{"formula": "diamond cubic Si", "sg": "Fd-3m", "case": "interstitial Ta, charge +1, spin 1, about C3v symmetry, nucleus: Si with 4 Si at 2.33 to 2.44 Å and 1 Ta at 2.49 Å, 2.49 Å from the atom with the most spin, mean of 3 alike", "xc": "PBEsol on HSE06 geometries", "remark": "the ground state is unsure; sensitive to the k-mesh; the isotropic part lacks core polarization", "A_iso(²⁹Si) [MHz]": -5.85, "b(²⁹Si) (A∥ = a + 2b) [MHz]": 0.73}
{"formula": "α-quartz SiO2", "sg": "P3_221", "case": "Cu(Si) defect, charge -2, spin 1/2, about C2 symmetry, nucleus: Si with 4 O at 1.59 to 1.62 Å, 5.94 Å from the atom with the most spin, mean of 2 alike", "xc": "HSE06 hybrid DFT", "remark": "the isotropic part lacks core polarization", "A_iso(²⁹Si) [MHz]": -0.57, "b(²⁹Si) (A∥ = a + 2b) [MHz]": -0.11}
{"formula": "4H-SiC", "sg": "P63mc", "case": "O on C's site next to a vacancy of Si, 4H polytype, charge 0, spin 1, on the hexagonal site of C and the quasi-cubic site of Si, about Cs symmetry, nucleus: Si with 4 C at 1.84 to 1.90 Å, 1.84 Å from the atom with the most spin, mean of 2 alike", "xc": "HSE06 hybrid DFT", "remark": "the isotropic part lacks core polarization", "A_iso(²⁹Si) [MHz]": 12.0, "b(²⁹Si) (A∥ = a + 2b) [MHz]": -0.77}
{"formula": "β-Si3N4", "case": "Fe(i) defect, charge +2, spin 2, about Ci symmetry, nucleus: Si with 4 N at 1.72 to 1.78 Å, 3.47 Å from the atom with the most spin, mean of 2 alike, the 3rd highest in isotropic coupling's size of 3 such", "xc": "r2SCAN on HSE06 geometries", "remark": "the isotropic part lacks core polarization", "A_iso(²⁹Si) [MHz]": -0.06, "b(²⁹Si) (A∥ = a + 2b) [MHz]": -0.34}
{"formula": "zinc-blende SiGe", "sg": "F-43m", "case": "V(Si)-V(Ge) complex, an ordered alloy, charge -3, spin 1/2, about C1 symmetry, nucleus: Si with 3 Ge at 2.41 to 2.51 Å, 4.28 Å from the atom with the most spin", "xc": "r2SCAN on HSE06 geometries", "remark": "sensitive to the k-mesh; rough, as it's sensitive to the k-mesh; the isotropic part lacks core polarization", "A_iso(²⁹Si) [MHz]": -77.7, "b(²⁹Si) (A∥ = a + 2b) [MHz]": -6.02}